Computed values

KLiBi2O6 (R3) | HSE06@PBE | calculated E_gap 0.9 eV
GeSi3 (P-4m2) | r2SCAN | K0 91 GPa
AlGaAs2 (Pmn21) | PET-MAD-S 1.6 (machine-learned potential) | energy relative to the ordered P3m1 structure 0.805 meV/atom
PbGe4 (I-4m2), +3.6% biaxial strain in the (001) plane | optB88-vdW | mean atomic volume 29 A^3/atom
MnAuP (P-62m) | PBEsol | E_f 0.1 eV/atom
BaAl2ZrO6 (P21/m), pressure: 6 GPa | rev-vdW-DF2 | mean atomic volume 13 A^3/atom
B1 AgF | PBE+SOC | Fermi-surface average of vF 2.065 10⁵ m/s
MgTa2O6 (P42/mnm), at 8 GPa | GLLB-SC | conduction-band effective mass 2.07 mₑ
Hf4ZrN5 (R-3m), +0.5% uniaxial strain along [11-20] | MACE-MPA-0 (machine-learned potential) | strain energy per atom 0.274 meV/atom | uniaxial stress (tension positive) 1.510 GPa
ZrGeO4 (P21/c) | PBE | mh* (harmonic average over directions) 1.965 mₑ | G_VRH 99.17 GPa | E_Hill 254.3 GPa | VRH Poisson's ratio 0.282 | vL (polycrystal) 7.671 km s⁻¹
Ti4ZnSnN2 (P-6m2), biaxially strained by -0.5% in the (0001) plane | optB86b-vdW | density of states within about 0.2 eV of the Fermi energy 0.580 states/eV per atom | strain energy per atom 0.733 meV/atom | average in-plane stress (σxx + σyy)/2 (tensile > 0) -1.372 GPa
GeSiO4 (P-3m1) | SCAN | conduction-band effective mass 0.50 mₑ